Computed values

Calculations on ordered Hf₀.₅Ti₀.₅B₂ [#71] with r2SCAN yield a mean atomic volume of 9.3 Å³/atom. Calculations on SrMg3O4 [Cmmm] with PBEsol yield a Debye temperature from elastic constants of 655.6 K. Calculations on SrPdZn3 [I4mm] with HSE06 yield a formation energy from the elements of -0.42 eV per atom. With EAM (force field), we obtain for Pt₅Ag intermetallic [#123] a mean atomic volume of 15.2 Å³/atom. Calculations on tetragonal CHN [#107] (at 4.5 GPa) with rVV10 yield a computed smallest direct gap of 5.542 eV. Calculations on niobium gallium carbide MAX phase [#194] (+0.8% biaxial strain in the (10-10) plane) with GAM yield a mean atomic volume of 14.4 Å³/atom. With PBEsol, we obtain for SrK₂SiS₃Se [#1] a total (electronic + ionic) dielectric constant of 9.3. With N12, we obtain for the cadmium scandium sulfide CdSc₂S₄ [#111] (on the lattice of CdAl2S4) (remark: without LO-TO splitting) a highest-frequency Γ mode without LO–TO splitting of 418 cm⁻¹. Calculations on Cs₂SeSO₅ [#1] with LDA yield a mean atomic volume of 22.1 Å³/atom. With r2SCAN, we obtain for the tungsten aluminum oxide WAlO₄ [#65] (+2% biaxial strain in the (001) plane, other dimensions held) (remark: without LO-TO splitting) a highest-frequency Γ mode without LO–TO splitting of 833 cm⁻¹. Calculations on VSTe [#156] with HSE06+D3(BJ) (remark: doubtful) yield a min. optical phonon freq. at Γ (imag. as negative) of 28.24 cm⁻¹. Calculations on NbAg2Cu [P4/mmm] with HISS yield a mean atomic volume of 17.3 Å³/atom. Calculations on RhPt2Cu [Pmmm] with SevenNet-0 (machine-learned potential) yield a mean atomic volume of 14.5 Å³/atom. With PBEsol, we obtain for the molybdenum tin nitride Mo₂SnN [#194] (remark: doubtful) an electrical resistivity at 300 K of 100.2 μΩ cm. With r2SCAN+SOC, we obtain for CdTe (cadmium telluride) [#160] a computed smallest direct gap of 0.939 eV. Experimentally, CdTe (F-43m) has a band gap of 1.4 eV (298 K, direct). Calculations on Ta₂W₂Ag intermetallic [#139] (on the lattice of Ta2W2Ru) with LAK yield an average DOS within approximately ±0.2 eV of the Fermi level of 0.705 states/eV per atom. Calculations on In₃Al₃P₂Sb₄ [#156] with N12 yield a formation energy from the elements of -0.05 eV per atom. Calculations on Nb₂Ru intermetallic [#140] (on the lattice of Nb2Fe) with r2SCAN+SOC yield an average DOS within approximately ±0.2 eV of the Fermi level of 0.942 states/eV per atom. Calculations on Rh₂CdSn₃ intermetallic [#69] with PET-MAD-S 1.6 (machine-learned potential) yield a Hill-averaged shear modulus GH of 23.78 GPa, an isotropic Young's modulus in the Voigt–Reuss–Hill (VRH) scheme of 65.93 GPa, an isotropic Poisson ratio (VRH) of 0.386, a vL (polycrystal) of 3.843 km/s, a polycrystalline shear wave velocity of 1.655 km/s and a Debye temperature from elastic constants of 200.2 K. With TPSSh, we obtain for the yttrium scandium indium nitride Y₃Sc₂InN₆ [#12] a computed bandgap of 1.35 eV. With r2SCAN, we obtain for Cu₂In₂S₃Te [#5] (+1.2% shear strain between [100] and [010]) (remark: without LO-TO splitting) a highest-frequency Γ mode without LO–TO splitting of 303 cm⁻¹. Calculations on CdZrF₆ (cadmium hexafluorozirconate) [#225] with PBEsol (remark: without LO-TO splitting) yield a highest-frequency Γ mode without LO–TO splitting of 637 cm⁻¹. With PBEsol, we obtain for Cs2La2SSe3 [P3m1] (remark: without LO-TO splitting) a highest-frequency Γ mode without LO–TO splitting of 227 cm⁻¹. Calculations on MgYAu₂Hg₂ intermetallic [#164] with PBEsol yield a bulk elastic modulus of 88 GPa. Calculations on Sn₂Pb₃Se₂Te₃ [#160] (-2.4% uniaxial strain along [1-100], other dimensions held) with rSCAN yield a computed bandgap of 0.20 eV. With SCAN+rVV10, we obtain for Al₈AsN₇ [#216] (remark: doubtful: the gap is so narrow that the bands may be inverted) a CBM effective mass of 0.28 m_0. Calculations on W₂IrRh intermetallic [#65] with HISS yield a computed bandgap of 0.00 eV. With rVV10, we obtain for HfZrS₃Se [#6] (-2% uniaxial strain along [001]) a strain energy of 3.572 meV per atom and a uniaxial stress σ (positive in tension) of -2.416 GPa. Calculations on Zr₃GeO₈ [#121] with r2SCAN yield a computed smallest direct gap of 4.775 eV. Calculations on the lithium mercury bromide Li₂HgBr₄ [#121] (at 0.5 GPa) with r2SCAN (remark: without LO-TO splitting) yield a highest-frequency Γ mode without LO–TO splitting of 330 cm⁻¹. With LC-ωPBE, we obtain for Ba2LuFeO6 [Fm-3m] (remark: not the ground state) a net spin moment of 0.30 μB/atom. With PBE0, we obtain for Cd2Hg2SeTe3 [Pmm2] a computed bandgap of 1.16 eV.